Within binary-encounter-Bethe (BEB) theory on G0W0 levels//ωB97X-D3(BJ), gaseous Rh(acac)(C2H4)2 (name: (acetylacetonato)bis(ethylene)rhodium) (remark: not checked against measurements) is found to have a k_ion (Maxwellian electrons, kBT = 2 eV) of 1.6e-15 m³/s, a k_ion (Maxwellian electrons, kBT = 3 eV) of 1e-14 m³/s, a k_ion (Maxwellian electrons, kBT = 5 eV) of 5.6e-14 m³/s and a k_ion (Maxwellian electrons, kBT = 10 eV) of 2.6e-13 m³/s.

gaseous SeS2 (name: selenium disulfide) was studied in binary-encounter-Bethe (BEB) theory on G0W0 levels//ωB97X-D3(BJ) (remark: not checked against measurements; spin-contaminated), where its k_ion (Maxwellian electrons, kBT = 2 eV) equals 5.6e-16 m³/s, its k_ion (Maxwellian electrons, kBT = 3 eV) equals 4e-15 m³/s, its k_ion (Maxwellian electrons, kBT = 5 eV) equals 2.3e-14 m³/s and its k_ion (Maxwellian electrons, kBT = 10 eV) equals 1e-13 m³/s.

gaseous SiH3(CH2Ph) (name: (benzyl)silane) was studied in binary-encounter-Bethe (BEB) theory on G0W0 levels//ωB97X-D3(BJ) (remark: not checked against measurements), where its k_ion (Maxwellian electrons, kBT = 2 eV) equals 6.8e-16 m³/s, its k_ion (Maxwellian electrons, kBT = 3 eV) equals 5.1e-15 m³/s, its k_ion (Maxwellian electrons, kBT = 5 eV) equals 3.1e-14 m³/s and its k_ion (Maxwellian electrons, kBT = 10 eV) equals 1.6e-13 m³/s.

gaseous ScCp2(SiH3) (name: bis(cyclopentadienyl)(silyl)scandium) was studied in binary-encounter-Bethe (BEB) theory on G0W0 levels//ωB97X-D3(BJ) (remark: not checked against measurements), where its k_ion (Maxwellian electrons, kBT = 2 eV) equals 1.7e-15 m³/s, its k_ion (Maxwellian electrons, kBT = 3 eV) equals 1.1e-14 m³/s, its k_ion (Maxwellian electrons, kBT = 5 eV) equals 5.8e-14 m³/s and its k_ion (Maxwellian electrons, kBT = 10 eV) equals 2.6e-13 m³/s.

gaseous MoCl3(OtBu) (name: (tert-butoxo)trichloromolybdenum) was studied in binary-encounter-Bethe (BEB) theory on G0W0 levels//ωB97X-D3(BJ) (remark: not checked against measurements), where its k_ion (Maxwellian electrons, kBT = 2 eV) equals 6.1e-16 m³/s, its k_ion (Maxwellian electrons, kBT = 3 eV) equals 5.2e-15 m³/s, its k_ion (Maxwellian electrons, kBT = 5 eV) equals 3.6e-14 m³/s and its k_ion (Maxwellian electrons, kBT = 10 eV) equals 1.9e-13 m³/s.

Within binary-encounter-Bethe (BEB) theory on G0W0 levels//ωB97X-D3(BJ), gaseous BMe(OiPr) (name: isopropoxo(methyl)boron) (remark: not checked against measurements) is found to have a k_ion (Maxwellian electrons, kBT = 2 eV) of 4.8e-16 m³/s, a k_ion (Maxwellian electrons, kBT = 3 eV) of 3.2e-15 m³/s, a k_ion (Maxwellian electrons, kBT = 5 eV) of 2e-14 m³/s and a k_ion (Maxwellian electrons, kBT = 10 eV) of 1e-13 m³/s.

Within binary-encounter-Bethe (BEB) theory on G0W0 levels//ωB97X-D3(BJ), gaseous GeH3(SH) (name: (sulfanyl)germane) (remark: not checked against measurements) is found to have a k_ion (Maxwellian electrons, kBT = 2 eV) of 2.9e-16 m³/s, a k_ion (Maxwellian electrons, kBT = 3 eV) of 2.4e-15 m³/s, a k_ion (Maxwellian electrons, kBT = 5 eV) of 1.5e-14 m³/s and a k_ion (Maxwellian electrons, kBT = 10 eV) of 7.3e-14 m³/s.

Within binary-encounter-Bethe (BEB) theory on Hartree-Fock orbitals with an ωB97M-V threshold, gaseous SbS2 (name: antimony disulfide) (remark: not checked against measurements; its ionization threshold is unsure) is found to have a k_ion (Maxwellian electrons, kBT = 2 eV) of 6.6e-16 m³/s.

gaseous SnH(OMe)3 (name: hydridotrimethoxotin) was studied in binary-encounter-Bethe (BEB) theory on G0W0 levels//ωB97X-D3(BJ) (remark: not checked against measurements), where its k_ion (Maxwellian electrons, kBT = 2 eV) equals 3.2e-16 m³/s, its k_ion (Maxwellian electrons, kBT = 3 eV) equals 3e-15 m³/s, its k_ion (Maxwellian electrons, kBT = 5 eV) equals 2.1e-14 m³/s and its k_ion (Maxwellian electrons, kBT = 10 eV) equals 1.2e-13 m³/s.

gaseous InCl3(OH2) (name: aquatrichloroindium) was studied in binary-encounter-Bethe (BEB) theory on G0W0 levels//ωB97X-D3(BJ) (remark: not checked against measurements), where its k_ion (Maxwellian electrons, kBT = 2 eV) equals 3.1e-16 m³/s, its k_ion (Maxwellian electrons, kBT = 3 eV) equals 3e-15 m³/s, its k_ion (Maxwellian electrons, kBT = 5 eV) equals 2.1e-14 m³/s and its k_ion (Maxwellian electrons, kBT = 10 eV) equals 1.1e-13 m³/s.

gaseous MoCp2F (name: bis(cyclopentadienyl)fluoromolybdenum) was studied in binary-encounter-Bethe (BEB) theory on G0W0 levels//ωB97X-D3(BJ) (remark: not checked against measurements), where its k_ion (Maxwellian electrons, kBT = 2 eV) equals 2.4e-15 m³/s, its k_ion (Maxwellian electrons, kBT = 3 eV) equals 1.2e-14 m³/s, its k_ion (Maxwellian electrons, kBT = 5 eV) equals 5.7e-14 m³/s and its k_ion (Maxwellian electrons, kBT = 10 eV) equals 2.5e-13 m³/s.

Within binary-encounter-Bethe (BEB) theory on G0W0 levels//ωB97X-D3(BJ), gaseous ZnCl(hmds) (name: (bis(trimethylsilyl)amido)chlorozinc) (remark: not checked against measurements) is found to have a k_ion (Maxwellian electrons, kBT = 2 eV) of 7e-16 m³/s, a k_ion (Maxwellian electrons, kBT = 3 eV) of 6.2e-15 m³/s, a k_ion (Maxwellian electrons, kBT = 5 eV) of 4.3e-14 m³/s and a k_ion (Maxwellian electrons, kBT = 10 eV) of 2.3e-13 m³/s.